DFT results

Task: estimate the GGA-PBE result for CoNi2Si6 (P-3m1) (+4.5% shear strain between [1-100] and [0001]).
Answer: density of states within about 0.2 eV of the Fermi level 0.212 states/eV per atom, energy relative to the unstrained cell 5.449 meV/atom and shear stress 2.916 GPa

Task: estimate the GGA-PBE result for orthorhombic NiGe (Pnma) (+4.5% shear strain between [100] and [010]).
Answer: density of states within about 0.2 eV of the Fermi level 0.330 states/eV per atom, energy relative to the unstrained cell 9.033 meV/atom and shear stress 4.665 GPa

Q: What does GGA-PBEsol give for ScTe (P63/mmc, No. 194) (ε_[11-20] = -1.5%, uniaxial)?
A: The density of states within about 0.2 eV of the Fermi level is 0.509 states/eV per atom, the energy relative to the unstrained cell is 0.986 meV/atom and the uniaxial stress, positive in tension is -0.902 GPa.

Q: What does r2SCAN+rVV10 give for NbSnO4 (Cmmm, No. 65) (external pressure of 9 GPa)?
A: The density of states within about 0.2 eV of the Fermi level is 0.232 states/eV per atom.

Task: estimate the GGA-PBEsol result for β-Ti.
Answer: density of states within about 0.2 eV of the Fermi level 2.150 states/eV per atom and mean Fermi velocity 3.093 10⁵ m/s

Task: estimate the GGA-PBE result for TiMoN2 (P3m1, No. 156) ((0001)-plane biaxial strain: -3%, cell clamped out of plane).
Answer: density of states within about 0.2 eV of the Fermi level 0.492 states/eV per atom, spin polarisation near the Fermi level -6.71 %, largest spin moment on one atom 0.127 μB, energy relative to the unstrained cell 42.50 meV/atom and mean in-plane stress, positive in tension -24.25 GPa

Q: What does GGA-PBEsol give for Fe5Pt2 (C2/m, No. 12)?
A: The density of states within about 0.2 eV of the Fermi level is 0.997 states/eV per atom, the spin polarisation near the Fermi level is -52.09 % and the largest spin moment on one atom is 2.695 μB.

Task: estimate the LDA result for TiMoSi4 (F222, No. 22) (ε_[100] = +1%, uniaxial).
Answer: density of states within about 0.2 eV of the Fermi level 0.380 states/eV per atom

Task: estimate the rev-vdW-DF2 result for MnVN2Br2 (P-6m2, No. 187).
Answer: density of states within about 0.2 eV of the Fermi level 0.489 states/eV per atom, spin polarisation near the Fermi level 33.02 % and largest spin moment on one atom 4.193 μB

Q: What does WC give for PtPdNi2Ge4 (Pm, No. 6) (+1% (001) biaxial strain) (remark: doubtful: the average over energy may be far from the value at the Fermi level itself, and can even change the other way)?
A: The density of states within about 0.2 eV of the Fermi level is 0.297 states/eV per atom.

Q: What does vdW-DF give for FeMnSSe (R3m, No. 160) (+1.2% (10-10) biaxial strain) (remark: doubtful)?
A: The density of states within about 0.2 eV of the Fermi level is 0.443 states/eV per atom and the spin polarisation near the Fermi level is 60.55 %.

Task: estimate the LAK result for MoWAl (I4mm).
Answer: density of states within about 0.2 eV of the Fermi level 0.731 states/eV per atom and mean Fermi velocity 3.821 10⁵ m/s

Task: estimate the WC result for Ni3Fe (R-3m) (at 3 GPa).
Answer: density of states within about 0.2 eV of the Fermi level 1.151 states/eV per atom, mean Fermi velocity 2.793 10⁵ m/s, spin polarisation near the Fermi level -67.44 % and largest spin moment on one atom 2.463 μB
As measured, Ni3Fe (Cu3Au type, Pm-3m) at ambient pressure has an ordered moment of 2.99 μB (for Fe, ordered state).

Task: estimate the GGA-PBEsol result for TaTiC2 (P4/mmm) (+2.4% uniaxial strain along [100], other dimensions held).
Answer: density of states within about 0.2 eV of the Fermi level 0.303 states/eV per atom, mean Fermi velocity 6.874 10⁵ m/s, energy relative to the unstrained cell 10.18 meV/atom and uniaxial stress, positive in tension 13.06 GPa

Task: estimate the rSCAN result for Pd3Ni3Si2 (Pmmm, No. 47) (remark: doubtful).
Answer: density of states within about 0.2 eV of the Fermi level 0.387 states/eV per atom

Task: estimate the LDA result for Si3CGe2 (P3m1, No. 156) (+0.75% (0001) biaxial strain) (remark: doubtful).
Answer: density of states within about 0.2 eV of the Fermi level 0.127 states/eV per atom

Task: estimate the GGA-PBEsol result for Fe2MnNi2 (I4mm, No. 107) (remark: doubtful).
Answer: density of states within about 0.2 eV of the Fermi level 1.115 states/eV per atom, spin polarisation near the Fermi level -9.95 % and largest spin moment on one atom 2.401 μB

Task: estimate the GGA-PBE result for NbW2Mo (Cmm2, No. 35) (-3% (010) biaxial strain).
Answer: density of states within about 0.2 eV of the Fermi level 0.436 states/eV per atom and mean Fermi velocity 7.527 10⁵ m/s

Q: What does GGA-PBE give for Ga3Ge (P63/mmc, No. 194)?
A: The density of states within about 0.2 eV of the Fermi level is 0.471 states/eV per atom.

Task: estimate the GGA-PBE result for Ba2CrMnO6 (P-3m1, No. 164).
Answer: density of states within about 0.2 eV of the Fermi level 0.455 states/eV per atom, spin polarisation near the Fermi level 78.08 % and largest spin moment on one atom 2.240 μB

Q: What does GGA-PBEsol give for Ba2FeNbO6 (P4/mmm, No. 123) (-2% (001) biaxial strain)?
A: The density of states within about 0.2 eV of the Fermi level is 0.230 states/eV per atom, the spin polarisation near the Fermi level is -47.43 %, the largest spin moment on one atom is 3.176 μB, the energy relative to the unstrained cell is 10.87 meV/atom and the mean in-plane stress, positive in tension is -6.456 GPa.

Task: estimate the LDA result for InSnTe2 (P4/mmm) (+1% biaxial strain in the (001) plane).
Answer: density of states within about 0.2 eV of the Fermi level 0.418 states/eV per atom, mean Fermi velocity 6.162 10⁵ m/s, energy relative to the unstrained cell 1.572 meV/atom and mean in-plane stress, positive in tension 1.132 GPa

Q: What does PW91 give for rutile RuO2 (ε_[001] = +1%, uniaxial)?
A: The density of states within about 0.2 eV of the Fermi level is 0.573 states/eV per atom, the energy relative to the unstrained cell is 1.261 meV/atom and the uniaxial stress, positive in tension is 3.983 GPa.

Task: estimate the LDA result for TaWSe4 (P-6m2).
Answer: density of states within about 0.2 eV of the Fermi level 0.443 states/eV per atom